Simulation summary

HSE06 gives a neutral Cu-on-Ga antisite in Mg4CuGa (C2/c) (24-atom cell) a near-Fermi-level density of states (DOS, window half-width ≈ 0.4 eV) of 0.320 states/eV per atom. r²SCAN predicts that a Hf_Sc center in Sc-Cu-In compound ScCuIn (P63/mmc) (1/12 substitution) has a near-Fermi-level density of states (DOS, window half-width ≈ 0.4 eV) of 0.627 states/eV per atom. LDA gives a v_Ca^0 center (16-fold site) in Ca-Ni-Cu-Al compound Ca3Ni6Cu2Al (C2/m) (simulation box of 36 atoms) a near-Fermi-level density of states (DOS, window half-width ≈ 0.4 eV) of 0.707 states/eV per atom. r2SCAN+SOC predicts that a Pb_In center in Ti-In compound Ti5In3 (P63/mcm) (1/12 substitution) has a near-Fermi-level density of states (DOS, window half-width ≈ 0.4 eV) of 1.037 states/eV per atom. r²SCAN predicts that a Fe_Ti center (site 2 of 2) in Zr4Ti3N7 (zirconium titanium nitride) (P-1) (1/6 substitution) has a near-Fermi-level density of states (DOS, window half-width ≈ 0.4 eV) of 0.367 states/eV per atom, a spin polarization near the Fermi level of -10.58 %, a net μ_spin per cell of 3.215 Bohr magnetons and a largest atomic spin magnetic moment of 3.318 Bohr magnetons. r2SCAN+D3(BJ)-ATM predicts that a v_Mo^0 center (site 3 of 4) in Nb-Mo compound NbMo15 (Pm-3m) (simulation box of 32 atoms) has a near-Fermi-level density of states (DOS, window half-width ≈ 0.4 eV) of 0.583 states/eV per atom. PBEsol gives a Ti_Cr center in AlB2-type CrB2 (1/8 substitution) (remark: doubtful) a near-Fermi-level density of states (DOS, window half-width ≈ 0.4 eV) of 0.623 states/eV per atom, a spin polarization near the Fermi level of 33.85 %, a net μ_spin per cell of 5.016 Bohr magnetons and a largest atomic spin magnetic moment of 1.020 Bohr magnetons. HSE06 gives an Ag_Pd^0 center in Pd4Ag3Te (palladium silver telluride) (I4/mmm) (simulation box of 32 atoms) a near-Fermi-level density of states (DOS, window half-width ≈ 0.4 eV) of 0.334 states/eV per atom. r²SCAN predicts that a B atom occupying a Cu lattice site in Cu<sub>2</sub>La<sub>2</sub>O<sub>5</sub> (Pbam, orthorhombic) (1-in-8 replacement) has a near-Fermi-level density of states (DOS, window half-width ≈ 0.4 eV) of 0.169 states/eV per atom. HSE03 gives a v_Si^0 center in ScZrSi (scandium zirconium silicide) (P4/nmm) (simulation box of 24 atoms) a near-Fermi-level density of states (DOS, window half-width ≈ 0.4 eV) of 0.660 states/eV per atom. r²SCAN gives a neutral Y vacancy in YNi2Zn3 (P6/mmm) (36-atom cell) a near-Fermi-level density of states (DOS, window half-width ≈ 0.4 eV) of 0.552 states/eV per atom. r2SCAN+SOC predicts that a Ti_Pd^0 center in Ti-Rh-Pd compound TiRh2Pd (P4/mmm) (simulation box of 32 atoms) has a near-Fermi-level density of states (DOS, window half-width ≈ 0.4 eV) of 0.745 states/eV per atom. r2SCAN+D3(BJ)-ATM predicts that a Cl_B center in Hf2Ru6B (hafnium ruthenium boride) (Fm-3m) (1/4 substitution) has a near-Fermi-level density of states (DOS, window half-width ≈ 0.4 eV) of 0.884 states/eV per atom. MS0 predicts that Co substituting for Pt in Pt2Si (I4/mmm) (1 in 16) (remark: doubtful: the cell's symmetry or starting geometry may have kept it from a lower structure) has a near-Fermi-level density of states (DOS, window half-width ≈ 0.4 eV) of 0.414 states/eV per atom. HSE06 gives a v_Hf^0 center in Be-Hf compound Be17Hf2 (R-3m) (simulation box of 38 atoms) a near-Fermi-level density of states (DOS, window half-width ≈ 0.4 eV) of 0.144 states/eV per atom. BEEF-vdW gives a Co_Mn center in θ-MnN (I4/mmm) (1/16 substitution) a near-Fermi-level density of states (DOS, window half-width ≈ 0.4 eV) of 0.434 states/eV per atom, a spin polarization near the Fermi level of 6.07 %, a net μ_spin per cell of 1.77 Bohr magnetons and a largest atomic spin magnetic moment of 3.271 Bohr magnetons. rVV10 gives 1T-SiTe2 (P-3m1) a near-Fermi-level density of states (DOS, window half-width ≈ 0.4 eV) of 0.543 states/eV per atom. HISS predicts that a neutral Zr-on-Te antisite in Zr6AlTe2 (P31m) (27-atom cell) has a near-Fermi-level density of states (DOS, window half-width ≈ 0.4 eV) of 0.490 states/eV per atom. OFR2 gives a Bi atom occupying an Al lattice site (next to 10 Al and 2 Mo) in Al<sub>5</sub>Mo (R-3c, rhombohedral) (dopant: Bi, 2.5%) a near-Fermi-level density of states (DOS, window half-width ≈ 0.4 eV) of 0.312 states/eV per atom. LDA predicts that a neutral Al vacancy (site 1 of 4) in Ti3Al7 (P-1) (30-atom cell) has a near-Fermi-level density of states (DOS, window half-width ≈ 0.4 eV) of 0.489 states/eV per atom. r2SCAN+SOC gives a Na_Hf center in Co2HfSi2 (cobalt hafnium silicide) (I4/mmm) (1/5 substitution) a near-Fermi-level density of states (DOS, window half-width ≈ 0.4 eV) of 0.441 states/eV per atom. r²SCAN predicts that a Si_i^0 center in Ge10SiC (Cm) (simulation box of 36 atoms) has a near-Fermi-level density of states (DOS, window half-width ≈ 0.4 eV) of 0.055 states/eV per atom. WC predicts that a Zn_Pd center in Ba-Pd-Ga compound BaPd3Ga2 (P6/mmm) (1/18 substitution) has a near-Fermi-level density of states (DOS, window half-width ≈ 0.4 eV) of 0.396 states/eV per atom. r²SCAN gives a neutral In vacancy in Ni4AuIn (F-43m) (24-atom cell) (remark: not the ground state; doubtful) a near-Fermi-level density of states (DOS, window half-width ≈ 0.4 eV) of 1.104 states/eV per atom. PBEsol predicts that a v_In^0 center (site 5 of 6) in In3NPSb (Cm) (simulation box of 36 atoms) has a near-Fermi-level density of states (DOS, window half-width ≈ 0.4 eV) of 0.159 states/eV per atom. r2SCAN+SOC predicts that a Se_Ag^0 center in Ag4SnSe5 (silver tin selenide) (I4/m) (simulation box of 40 atoms) has a near-Fermi-level density of states (DOS, window half-width ≈ 0.4 eV) of 0.402 states/eV per atom. BEEF-vdW gives LaCdIn2Al4 (P4/mmm) a near-Fermi-level density of states (DOS, window half-width ≈ 0.4 eV) of 0.442 states/eV per atom. r²SCAN gives the Hf-Rh-Cu-Al compound Hf3RhCu2Al3 (P31m) a near-Fermi-level density of states (DOS, window half-width ≈ 0.4 eV) of 0.569 states/eV per atom. PBEsol gives a v_Nb^0 center in TiNbAlC (titanium niobium aluminum carbide) (P-3m1) (simulation box of 32 atoms) a near-Fermi-level density of states (DOS, window half-width ≈ 0.4 eV) of 0.426 states/eV per atom. r²SCAN predicts that Zr2Ti2MoC4 (zirconium titanium molybdenum carbide) (Cm) has a near-Fermi-level density of states (DOS, window half-width ≈ 0.4 eV) of 0.428 states/eV per atom and a mixing enthalpy with respect to I4/m Ti4MoC4 and I4/m Zr4MoC4 of 56.02 meV atom⁻¹. rVV10 predicts that a Ti_Te^0 center (next to 2 Ni and 2 Ti) in TiNi2Te3 (titanium nickel telluride) (P21/m) (simulation box of 24 atoms) has a near-Fermi-level density of states (DOS, window half-width ≈ 0.4 eV) of 0.875 states/eV per atom. PBEsol gives Pd substituting for Co in Fe5CoPt4 (Pmmm) (1 in 4) a near-Fermi-level density of states (DOS, window half-width ≈ 0.4 eV) of 0.887 states/eV per atom, a spin polarization near the Fermi level of -30.34 %, a net μ_spin per cell of 66.55 Bohr magnetons and a largest atomic spin magnetic moment of 2.888 Bohr magnetons.